DFT results

tetragonal Sr2MoCrO6 [P4/mmm, No. 123] by DFT-PBE (remark: not the ground state; doubtful) → electronic DOS in a window of about ±0.2 eV centered on the Fermi energy 0.316 states/eV per atom, electron spin polarization in an energy window around EF 22.22 %, maximum site-projected spin moment 2.527 μ_B